Simulation summary

crystal; system; theory; result
gaseous GaBr2I; name: dibromoiodogallium; ωB97X-D3(BJ); "net atomic charge of gallium in the Hirshfeld scheme 0.40 e; Hirshfeld partial charge on each bromine atom -0.15 e; net atomic charge of iodine in the Hirshfeld scheme -0.09 e"
gaseous GaMe(SH)⁺; singlet, cation of: methyl(sulfanyl)gallium; ωB97X-D3(BJ); "net atomic charge of gallium in the Hirshfeld scheme 0.79 e; methyl ligand Hirshfeld charge q(Me) 0.10 e; Hirshfeld (stockholder) charge of the sulphanyl (SH) ligand 0.11 e"